{"formula": "TaNbCo4Al6 intermetallic", "sg": "I4/mmm, no. 139", "xc": "HSE06", "DOS within ~0.4 eV of EF [states/eV per atom]": 0.313}